## CaB₂C₂ (I4/mcm, no. 140), substitutional sodium on the calcium site, 1 in every 8 substituted
HSE results
remark: doubtful: it includes the strain energy of another functional's geometry
substitution energy: 3.02 eV

## Ga₂AlN₂As (Imm2, no. 44), substitutional magnesium on the aluminum site, 1 in every 5 substituted
mBEEF results
remark: doubtful: it includes the strain energy of another functional's geometry
substitution energy: -0.08 eV

## AlBNP (Pmc2₁, no. 26), substitutional germanium on the boron site, 1 in every 8 substituted
GGA-PBEsol results
substitution energy: 2.00 eV

## SrZnBiF (P4/nmm, no. 129), substitutional sulfur on the bismuth site, 1 in every 8 substituted
PET-OMat-S (machine-learned potential) results
substitution energy: -1.04 eV

## HgO (P3221), Ge substituting for O, 1 in 12
DFT-LDA results
substitution energy: 2.97 eV

## In₂GaAl₃Sb₆ (Pm, no. 6), substitutional germanium on the antimony site (site 4 of 6), 1 in every 24 substituted
r2SCAN+rVV10 results
remark: doubtful
substitution energy: 0.82 eV

## monoclinic fergusonite lutetium niobate, substitutional iron on the niobium site, 1 in every 4 substituted
r²SCAN results
remark: doubtful: it includes the strain energy of another functional's geometry
substitution energy: 7.55 eV

## GeSi₁₃ (Cm, no. 8), substitutional phosphorus on the silicon site (site 7 of 7), 1 in every 65 substituted
HSE results
substitution energy: 0.45 eV

## TiNi₅Si (P4/mmm, no. 123), substitutional silver on the nickel site (12-fold site), 1 in every 20 substituted
MACE-MPA-0 (machine-learned potential) results
substitution energy: 1.27 eV

## TaNi₅ (F4̄3m, no. 216), substitutional copper on the nickel site (16-fold site), 1 in every 20 substituted
GGA-PBEsol results
substitution energy: 0.09 eV

## ZrAu (P4/nmm, no. 129), substitutional indium on the gold site, 1 in every 16 substituted
r2SCAN+SOC results
remark: doubtful: it includes the strain energy of another functional's geometry
substitution energy: 0.79 eV

## Ti2W3N5 (P-6m2), B substituting for N (site 2 of 3), 1 in 20
r²SCAN results
substitution energy: 1.77 eV

## Ba₂OTe (P4/nmm, no. 129), substitutional sulfur on the oxygen site, 1 in every 8 substituted
GGA-PBEsol results
substitution energy: 2.33 eV

## Sr₂Pd₄InAs₃ (C222, no. 21), substitutional cadmium on the palladium site (site 1 of 3), 1 in every 12 substituted
r²SCAN results
substitution energy: 0.53 eV

## Y₆SbP₂Se₃ (P1̄, no. 2), substitutional sulfur on the phosphorus site, 1 in every 6 substituted
PET-OMAD-S (machine-learned potential) results
substitution energy: -0.61 eV

## SrCaBi₆ (P4/mmm, no. 123), substitutional cadmium on the bismuth site (next to 8 Bi and 4 Sr), 1 in every 24 substituted
LAK results
remark: doubtful: it includes the strain energy of another functional's geometry
substitution energy: -0.12 eV